Compound, System, Functional, Remark, "Apparent activation barrier, referenced to the gas-phase reactant [eV]"
CH3OH* dissociation to CH2OH* + H* on Br/Mo(321) with 6.3 Br atoms/nm², periodic surface cell of 1.11 square nanometres, rev-vdW-DF2, "this method missed its lab check on clean surfaces' barriers; the layer rearranges into a higher form than its reference, and a lower one may exist; any barrier to entering the layer is left out", 0.29
the reaction Rh(acac)3* → Rh(acac)2* + acac* on Rh(211) precovered with 0.6 CH3 per nm², "1.78 nm² cell, acac: acetylacetonate", RPBE//rev-vdW-DF2, any barrier to entering the layer is left out; DFT didn't follow the whole path, 1.61
reaction CH3OH* → CH3O* + H* on Ru(0001) precovered with 1.3 DMPD per nm², "1.59 nm² cell, dmpd: 2,4-dimethylpentadienyl", RPBE//rev-vdW-DF2, any barrier to entering the layer is left out, 0.69
Ir(acac)3* → Ir(CH3C(O)CHC(CH2)O)(acac)2* + H* on Ir(100), acac: acetylacetonate, RPBE//rev-vdW-DF2, -, 1.15